First-principles data

When NiSe2 in P-3m1 is calculated with optB86b-vdW (remark: doubtful: it includes the strain energy of another functional's geometry), the total energy with respect to the pyrite-type structure is -26.54 meV/atom.